First-principles data

Task: estimate the HSE06 (partly with r²SCAN force constants) + T-matrix result for fluorine at an interstitial site in beta-Ga₂O₃ (q = -1) (remark: not checked against measurements; the defect's scattering is probably a little low; a charged defect's resonance can depend on the cell's size).
Answer: minimum resonant phonon-scattering frequency, sharp or broad, from the phase shifts δ(ω) 7.7 THz

Q: What does RPBE give for diffusion of the interstitial H along the coincidence interface of NiAl(110) with O-terminated α-quartz SiO2(0001) (15:8 coincidence cell, rotation angle 30°, SiO₂ strained by 2.9% and 0.8%) (remark: the same calculation in r2SCAN missed its lab check; an idealized interface; some host atoms leave their sites in the lowest form)?
A: The segregation energy relative to the same defect in bulk NiAl (negative = favourable) is -1.36 eV.